MnZnF4 [Pnc2] / r2SCAN0 (remark: not the ground state) / calculated max. energy gap near EF: 5.096 eV / calculated E_gap (HOMO-LUMO): 5.096 eV / largest atomic spin magnetic moment: 4.472 μ_B
BaGeP2 [I-42d, no. 122], neutral germanium vacancy defect (Vac(Ge)), 32-atom supercell / RS-DDH / calculated max. energy gap near EF: 0.408 eV / calculated E_gap (HOMO-LUMO): 0.211 eV
AuSi7C8 [P1, no. 1], middle pair / PBEsol / binding energy Eb of the defect pair (negative for attraction): -0.488 eV
Zr4Ru5Ga [P4/mmm, no. 123], neutral gallium vacancy defect (Vac(Ga)), 40-atom supercell / r2SCAN+SOC / DOS within ~0.4 eV of EF: 0.359 states/eV per atom
plattnerite (plumbic oxide), (001)-oriented surface, 6.8 Å thick / SCAN (remark: doubtful: it includes the strain energy of another functional's geometry) / surface energy σ: 1.38 J/m2
InGa3Al2N6 [P31m, no. 157] / r2SCAN+rVV10 / average volume per atom: 11.6 Å³/atom
YLuO3 [Pnma, no. 62] / LDA (remark: doubtful: it includes the strain energy of another functional's geometry) / E_f: -3.85 eV/atom
Cs2RhF4Cl2 [I4/mmm] / SevenNet-l3i5 (machine-learned potential) (remark: without LO-TO splitting) / highest phonon wavenumber at q = 0 (without LO–TO splitting): 470 cm^-1